According to r2SCAN meta-GGA, RhIr3 in Pm-3m has an Ir-site V_zz of -2.05 ×10²¹ V/m², an EFG asymmetry parameter η at the Ir site of 0.00, an Ir quadrupolar coupling magnitude of 40.5 MHz and a highest Ir NQR frequency of 20.3 MHz.
According to r2SCAN meta-GGA, SmAu3Al7 in R-3c has an Au-site V_zz of -6.24 ×10²¹ V/m², an EFG asymmetry parameter η at the Au site of 0.83, an Au quadrupolar coupling magnitude of 82.6 MHz and a highest Au NQR frequency of 45.8 MHz.
At the r2SCAN+U+rVV10 level, CrIrBr6 in C2 shows an Ir-site V_zz of 0.96 ×10²¹ V/m², an EFG asymmetry parameter η at the Ir site of 0.44, an Ir quadrupolar coupling magnitude of 18.9 MHz and a highest Ir NQR frequency of 9.75 MHz.
According to r2SCAN meta-GGA, Ce2OsN3 in Immm has an Os-site V_zz of -37.2 ×10²¹ V/m², an EFG asymmetry parameter η at the Os site of 0.77, an Os quadrupolar coupling magnitude of 774 MHz and a highest Os NQR frequency of 424 MHz.
At the r2SCAN meta-GGA level, Ti2NbAu in P4/mmm shows an Au-site V_zz of 24.2 ×10²¹ V/m², an EFG asymmetry parameter η at the Au site of 0.00, an Au quadrupolar coupling magnitude of 320 MHz and a highest Au NQR frequency of 160 MHz.
According to r2SCAN meta-GGA, Sr6Pd3Pt in P21/m has a Pt-site V_zz of -16.4 ×10²¹ V/m² and an EFG asymmetry parameter η at the Pt site of 0.33.
At the r2SCAN meta-GGA level, KPtSn3 in I4mm shows a Pt-site V_zz of -2.96 ×10²¹ V/m² and an EFG asymmetry parameter η at the Pt site of 0.00.
At the r2SCAN meta-GGA level, BaAgAu2In in I-4m2 shows an Au-site V_zz of -19.6 ×10²¹ V/m², an EFG asymmetry parameter η at the Au site of 0.57, an Au quadrupolar coupling magnitude of 259 MHz and a highest Au NQR frequency of 137 MHz.
At the r2SCAN+rVV10 level, La6Ir2TeSe3 in C2/m shows an Ir-site V_zz of 19.7 ×10²¹ V/m², an EFG asymmetry parameter η at the Ir site of 0.71, an Ir quadrupolar coupling magnitude of 389 MHz and a highest Ir NQR frequency of 210 MHz.
At the r2SCAN meta-GGA level, RbOs2O6 in Fd-3m shows an Os-site V_zz of -8.52 ×10²¹ V/m² and an EFG asymmetry parameter η at the Os site of 0.27.
According to r2SCAN meta-GGA, Hf4IrSi in P4/mcc has a Hf-site V_zz of 12.0 ×10²¹ V/m², an EFG asymmetry parameter η at the Hf site of 0.69, a Hf quadrupolar coupling magnitude of 980 MHz, a highest Hf NQR frequency of 199 MHz, an Ir-site V_zz of -29.1 ×10²¹ V/m² and an EFG asymmetry parameter η at the Ir site of 0.00.
According to r2SCAN+rVV10, RbHgRhCl6 in P312 has a Hg-site V_zz of 8.77 ×10²¹ V/m² and an EFG asymmetry parameter η at the Hg site of 0.00.
According to r2SCAN meta-GGA, Ca4AuIn3 in P4/mmm has an Au-site V_zz of -3.10 ×10²¹ V/m², an EFG asymmetry parameter η at the Au site of 0.00, an Au quadrupolar coupling magnitude of 41.0 MHz and a highest Au NQR frequency of 20.5 MHz.
According to r2SCAN meta-GGA, V2IrPd in Pmmn has an Ir-site V_zz of 3.12 ×10²¹ V/m² and an EFG asymmetry parameter η at the Ir site of 0.66.
At the r2SCAN meta-GGA level, Ca2MnIr4Ga3 in P-4m2 shows a Mn-site V_zz of 0.38 ×10²¹ V/m².
At the r2SCAN meta-GGA level, Y2Ni3IrGe4 in P-4m2 shows an Y-site V_zz of 1.11 ×10²¹ V/m², an Ir-site V_zz of -8.21 ×10²¹ V/m², an EFG asymmetry parameter η at the Ir site of 0.00, an Ir quadrupolar coupling magnitude of 162 MHz and a highest Ir NQR frequency of 81.0 MHz.
According to r2SCAN meta-GGA, PtGe in C2/m has a Pt-site V_zz of 22.0 ×10²¹ V/m² and an EFG asymmetry parameter η at the Pt site of 0.10.
At the r2SCAN meta-GGA level, LaYPt in P4/nmm shows a La-site V_zz of 4.71 ×10²¹ V/m², a La quadrupolar coupling magnitude of 23.5 MHz and a highest La NQR frequency of 5.03 MHz.
According to r2SCAN meta-GGA, FeNi2AuN in P4/mmm has an Au-site V_zz of -1.73 ×10²¹ V/m², an EFG asymmetry parameter η at the Au site of 0.00, an Au quadrupolar coupling magnitude of 22.9 MHz and a highest Au NQR frequency of 11.5 MHz.
At the r2SCAN meta-GGA level, ZrRhPtZn in I-4m2 shows a Pt-site V_zz of 9.68 ×10²¹ V/m² and an EFG asymmetry parameter η at the Pt site of 0.00.
At the r2SCAN+rVV10 level, AuSb2 in Cmcm shows an Au-site V_zz of 12.6 ×10²¹ V/m², an EFG asymmetry parameter η at the Au site of 0.38, an Au quadrupolar coupling magnitude of 167 MHz and a highest Au NQR frequency of 85.5 MHz.
According to r2SCAN meta-GGA, La2AgAuSn2 in P3m1 has an Au-site V_zz of 18.3 ×10²¹ V/m², an EFG asymmetry parameter η at the Au site of 0.00, an Au quadrupolar coupling magnitude of 242 MHz and a highest Au NQR frequency of 121 MHz.
According to r2SCAN meta-GGA, Pt2NiSn in I4/mmm has a Pt-site V_zz of 12.5 ×10²¹ V/m² and an EFG asymmetry parameter η at the Pt site of 0.00.
At the r2SCAN meta-GGA level, La5AuGe3 in P-62m shows an Au-site V_zz of -5.53 ×10²¹ V/m², an EFG asymmetry parameter η at the Au site of 0.00, an Au quadrupolar coupling magnitude of 73.2 MHz and a highest Au NQR frequency of 36.6 MHz.